Computed values

Compound & Space group & Case & Method & Remark & Binding energy of the solute–vacancy pair (positive values mean binding) [eV] \\
\hline
TiAlN2 & I4_1/amd, no. 141 & vacancy-mediated indium diffusion, ordered alloy, substitutional on the N site, paired with a N vacancy & DFT-r2SCAN & not checked against measurements & 1.85 \\
TiN & Fm-3m & Rh migration by the vacancy mechanism, on N's site, paired with a vacancy of N & DFT-r2SCAN & not checked against measurements & 0.05 \\
vanadium aluminum carbide & P6_3/mmc, no. 194 & vacancy-mediated platinum diffusion, on the Al sublattice, in a pair with one Al vacancy & PBEsol on r2SCAN geometries & not checked against measurements & -0.02 \\
Au & Fm-3m & Ti migration by the vacancy mechanism, on Au's site, paired with a vacancy of Au & PBEsol on r2SCAN geometries & not checked against measurements; a moment differs between the k-meshes & 0.01 \\
titanium silicocarbide & P6_3/mmc, no. 194 & vacancy-mediated rhodium diffusion, on the Si sublattice, in a pair with one Si vacancy & RPBE on r2SCAN geometries & not checked against measurements & -0.01 \\
PtAl2 & Fm-3m & Au migration by the vacancy mechanism, on Al's site, paired with a vacancy of Al & PBEsol on r2SCAN geometries & not checked against measurements & 0.02 \\
TiB2 & P6/mmm & La migration by the vacancy mechanism, on Ti's site, paired with a vacancy of Ti & RPBE on r2SCAN geometries & not checked against measurements; may not be converged with the cell's size & 0.31 \\
zirconium diboride & P6/mmm, no. 191 & vacancy-mediated cadmium diffusion, on the Zr sublattice, in a pair with one Zr vacancy & RPBE on r2SCAN geometries & not checked against measurements; may not be converged with the cell's size & -0.02 \\